Computed values

Calculations on the reaction CH3CHCH2* → CH3CHCH* + H* on Si/Ti-terminated C54-TiSi2(131) (axes a < b < c) with rev-vdW-DF2 (remark: not checked against measurements) yield a reaction energy (each species adsorbed separately) of -0.09 eV. Calculations on the decomposition of surface-bound H<sub>2</sub>O to surface-bound OH and H on Ir(211) with 14.6 coadsorbed F atoms per nm² (1.09 nm² cell) with RPBE//rev-vdW-DF2 (remark: not checked against measurements; the layer rearranges into a lower form than its reference; the layer rearranges into a higher form than its reference, and a lower one may exist; the layer has a lower arrangement that the search missed) yield a reaction energy (each species adsorbed separately) of 2.32 eV. With optB88-vdW//rev-vdW-DF2, we obtain for the reaction Al(EtCp)(CH3)* → Al(CH3)* + (EtCp)* on Al-terminated Ni2Al3(10-11) (remark: this method puts whole depositions too far uphill; an adsorbate's ring lies on the surface, and has nearly left its metal) a reaction energy (each species adsorbed separately) of -0.95 eV. With HSE06-D3(BJ)//r2SCAN+rVV10 with a ωB97M-V cluster correction, we obtain for the etch step Br(g) → Br (on the site's own Si), with the surface's Si-Si parted (the first reaction of Br• near the Si-Si chain bond of (*Si)(*SiF)SiF2; once the site has reacted with 1 F2) on Si(110) with a full layer of F, one on each top Si atom (1.25 nm² cell) (remark: not checked against measurements; without the halogen atom's spin-orbit coupling) a reaction energy (from the separated reactants to the product) of -1.57 eV. Calculations on the decomposition of adsorbed Ta(CH<sub>3</sub>)<sub>2</sub> to adsorbed Ta(CH<sub>2</sub>)(CH<sub>3</sub>) and adsorbed H on the nitrogen-terminated (10-11) face of ε-TaN with r2SCAN+rVV10//rev-vdW-DF2 (remark: this method puts whole depositions too far uphill) yield a reaction energy (each species adsorbed separately) of -0.71 eV. Calculations on the etch step (*Ge)(*Si)(*SiI)GeI → (*Ge)(*Si)GeI2 + *Si (I moving from its neighbour; once the site has reacted with 1 I2) on bare Si<sub>0.5</sub>Ge<sub>0.5</sub>(100) in the p(2×2) buckled-dimer reconstruction (1.22 nm² cell) with HSE06-D3(BJ)//r2SCAN+rVV10 (remark: not checked against measurements; one random arrangement of the alloy; other bonds change too; the product isn't quite the equation's) yield a reaction energy of 0.39 eV. Calculations on the reaction SiCl4* → SiCl3* + Cl* on Si/Ti-terminated Ti5Si3(0001) with r2SCAN+rVV10//rev-vdW-DF2 (remark: not checked against measurements; run without spin, with rev-vdW-DF2's change with spin added; the program warned about an electronic state) yield a reaction energy (each species adsorbed separately) of -2.62 eV. Calculations on the reaction Al(C2H5)3* + CuCl* → Al(C2H5)3Cl* + Cu* on Al/Cu-terminated η2-CuAl(001) (axes b < c < a) with r2SCAN+rVV10//rev-vdW-DF2 (remark: this method puts whole depositions too far uphill) yield a reaction energy (each species adsorbed separately) of 0.64 eV. With optB88-vdW//rev-vdW-DF2, we obtain for the reaction Pt(Cp)* → Pt(cyclo[CCHCHCHCH])* + H* on Pt(111) (remark: this method puts whole depositions too far uphill; an adsorbate's ring lies on the surface, and has nearly left its metal) a reaction energy (each species adsorbed separately) of 0.34 eV. Calculations on the reaction AlH(CH3)2* → AlH(CH3)* + CH3* on Al/Ni-terminated NiAl(110) precovered with 3.0 (EtCp) per nm² (1.64 nm² cell) with optB88-vdW//rev-vdW-DF2 (remark: this method puts whole depositions too far uphill; an adsorbed state may be short-lived) yield a reaction energy (each species adsorbed separately) of 0.56 eV. Calculations on the reaction SiN(CH3)2* → N(CH3)2* + Si* on Ni/Si-terminated NiSi(010) (axes b < a < c) with RPBE//rev-vdW-DF2 (remark: not checked against measurements) yield a reaction energy (each species adsorbed separately) of 0.09 eV. With PBE0-D3(BJ) on r2SCAN+rVV10 geometries, we obtain for the reaction Ge-Ge + H2S → Ge-SH + H-Ge of one molecule with one Ge-Ge bond in amorphous GeSe network (at one 2.6 Å bond picked for a low transition state, with the attacked Ge bonded to 2 Se and 1 Ge, and the leaving Ge to 2 Se and 2 Ge at angles of 103°, 110° and 127° to the bond) (remark: the same calculation in r2SCAN+rVV10 missed its lab check on reaction energies; a learned potential made the glass; other bonds change too; includes a lasting rearrangement of the glass) a reaction energy (from the free gas and the empty glass, negative if favourable) of 0.29 eV. With r2SCAN+rVV10//rev-vdW-DF2, we obtain for the reaction Co(EtCp)* + H* → Co* + EtCpH* on Co/Si-terminated CoSi2(110) (EtCpH: 1-ethylcyclopentadiene) (remark: this method puts whole depositions too far uphill) a reaction energy (each species adsorbed separately) of -0.55 eV. With optB88-vdW//rev-vdW-DF2, we obtain for the reaction Zr(C<sub>2</sub>H<sub>4</sub>)F<sub>3</sub>* → ZrF<sub>3</sub>* + C<sub>2</sub>H<sub>4</sub>* on Al-terminated D0₂₃-ZrAl<sub>3</sub>(110) (remark: this method puts whole depositions too far uphill) a reaction energy (each species adsorbed separately) of 0.55 eV. Calculations on HCN* → CH* + N* on the Mo/Si-terminated (110) surface of tetragonal MoSi<sub>2</sub> with r2SCAN+rVV10//rev-vdW-DF2 (remark: not checked against measurements) yield a reaction energy (each species adsorbed separately) of -1.55 eV. Calculations on the reaction Al(C2H5)3Cl* + RuCl3* → Al(C2H5)2Cl* + Ru(C2H5)Cl3* on Al/Ru-terminated RuAl(110) with RPBE//rev-vdW-DF2 (remark: this method puts whole depositions too far uphill; a bond is so stretched that an adsorbate may be little more than its pieces) yield a reaction energy (each species adsorbed separately) of -1.50 eV. With rev-vdW-DF2, we obtain for CCF<sub>2</sub>* dissociation into CF<sub>2</sub>* and C* on Rh(100) (remark: not checked against measurements) a reaction energy (each species adsorbed separately) of -0.60 eV. With RPBE//r2SCAN+rVV10, we obtain for the ligand transfer F* + AlCl(CH3)2 → Cl* + AlF(CH3)2, which hands Cl to a top Hf atom (originally bonded to 5 F and 3 O; already with 1 Cl in place of as many F) on fluorinated monoclinic HfO2(-111), with 18.3 F per nm² (1.31 nm² cell) (remark: not checked against measurements; the ligand ends on another atom; the starting surface has a lower form; the surface is metastable, as it has a lower form) a reaction energy (from the most strongly bound state found to the separated products) of 0.53 eV. With optB88-vdW//rev-vdW-DF2, we obtain for the reaction Hf(CH3O)(MeCp)2(CH3)(NH2)* → Hf(CH3O)(MeCp)2(NH2)* + CH3* on Hf/N-terminated HfN(100) (remark: this method puts whole depositions too far uphill) a reaction energy (each species adsorbed separately) of -1.15 eV. Calculations on the reaction Al(N(CH3)2)2(CH3)* → Al(N(CH3)2)(CH3)* + N(CH3)2* on Al-terminated Al3Ti(110) precovered with 8.6 C per nm² (1.4 nm² cell) with RPBE//rev-vdW-DF2 (remark: this method puts whole depositions too far uphill; the surface itself rearranges; the layer rearranges into a lower form than its reference; the layer has a lower arrangement that the search missed; may include a further rebuilding of the surface) yield a reaction energy (each species adsorbed separately) of -0.57 eV. Calculations on the reaction O-AlMe(OH)* + H2O → O-Al(OH)2* + CH4 (co-reactant's ligand exchange; following O-H* + AlMe3 → O-AlMe2* + CH4 and then O-AlMe2* + H2O → O-AlMe(OH)* + CH4; the grafted Al is bonded to one O and one OH of the surface) on OH-terminated α-cristobalite SiO<sub>2</sub>(101) with 4.9 OH nm⁻² as single silanols (1.63 nm² cell) with rev-vdW-DF2//r2SCAN+rVV10 (remark: not checked against measurements) yield a reaction energy (from the separated reactants to the separated products) of -1.28 eV, a reaction energy (from the separated reactants to the separated products, at the best site found) of -1.40 eV, a reaction energy (from the separated reactants to the adsorbed products, before desorption) of -1.42 eV and a desorption energy of the gaseous product of 0.15 eV. With optB88-vdW//rev-vdW-DF2, we obtain for the reaction iPr-amd* → CH3CH(CH3)NCCH3* + CH3CH(CH3)N* on Al/Cu-terminated θ-CuAl2(101) (iPr-amd: N,N'-diisopropylacetamidinate) (remark: not checked against measurements) a reaction energy (each species adsorbed separately) of -0.53 eV. Calculations on the etch step (*Ge)SiF3 + F(g) → *Ge• + SiF4(g) (F• breaking the last Si-Ge back bond, from the Si side) on Ge(111) with a full layer of H, one on each top Ge atom (1.25 nm² cell) with r2SCAN+rVV10 (remark: not checked against measurements; its electronic state is in doubt) yield a reaction energy (from the separated reactants to the separated products) of -3.92 eV, a reaction energy (from the separated reactants to the adsorbed products, before desorption) of -4.12 eV and a desorption energy of the gaseous product of 0.20 eV. Calculations on the reaction TiCl4 → TiCl3* + Cl* (dissociative adsorption) on bare beta-Ga<sub>2</sub>O<sub>3</sub>(010) (1.37 nm² cell) with HSE06-D3(BJ)//r2SCAN+rVV10 (remark: not checked against measurements) yield a reaction energy (from the separated reactants to the product, at the best site found) of -4.80 eV. With r2SCAN+rVV10//rev-vdW-DF2, we obtain for the CH<sub>3</sub>CH<sub>2</sub>OH* → CH<sub>3</sub>CH<sub>2</sub>O* + H* step on the (0001) facet of Ru precovered with 1.3 DMBD per nm² (1.59 nm² cell, dmbd: 2,3-dimethylbutadiene) (remark: not checked against measurements) a reaction energy (each species adsorbed separately) of -0.73 eV. With rev-vdW-DF2, we obtain for the reaction MoNBr2* + H* → MoNBr* + HBr* on Mo/N-terminated β-Mo2N(001) (remark: this method puts whole depositions too far uphill) a reaction energy (each species adsorbed separately) of 1.74 eV. With rev-vdW-DF2, we obtain for the reaction BH3* → BH2* + H* on Mo(321) precovered with 16.2 B per nm² (1.11 nm² cell) (remark: not checked against measurements; the search may have missed a lower arrangement of the layer) a reaction energy (each species adsorbed separately) of -0.09 eV. Calculations on the etch step (*C)2CH2 + H(g) → (*C)CH3 + *C• (H• breaking the C-C back bond; once the site has reacted with 1 H2) on diamond(111) fully terminated by H, one per top-layer C atom (0.88 nm² cell) with RPBE//r2SCAN+rVV10 (remark: not checked against measurements; its electronic state is in doubt) yield a reaction energy (from the separated reactants to the product) of -1.28 eV. With rev-vdW-DF2//r2SCAN+rVV10, we obtain for the reaction CH3* + H* → CH4(g) (recombinative desorption) at two top atoms that face each other across a trough (In-CH3 and P-H) on InP (110) surface, otherwise clean (1.47 nm² cell) (remark: not checked against measurements) a reaction energy (to the separated products) of -0.51 eV, a reaction energy (to the adsorbed products, before desorption) of -0.67 eV and a desorption energy of the gaseous product of 0.16 eV. With r2SCAN on r2SCAN+rVV10 geometries, we obtain for the reaction Si-Si + HCl → Si-Cl + H-Si of one molecule with one Si-Si bond in amorphous SiO_x network with stoichiometry x = 1.75 (represented by Si<sub>40</sub>O<sub>70</sub>) (at one 2.35 Å bond picked for a low transition state, with the attacked Si bonded to 3 O and 1 Si, and the leaving Si to 3 O and 1 Si at angles of 102°, 103° and 132° to the bond) (remark: the same calculation in r2SCAN+rVV10 missed its lab check on reaction energies; the glass is a bond-switching model) a reaction energy (from the free gas and the empty glass, negative if favourable) of 0.40 eV. Calculations on Zn–(Me-amd) bond cleavage in Zn(Me-amd)* on Co(0001), giving Zn* + Me-amd* (Me-amd: N,N'-dimethylacetamidinate) with r2SCAN+rVV10//rev-vdW-DF2 (remark: this method puts whole depositions too far uphill) yield a reaction energy (each species adsorbed separately) of -0.34 eV.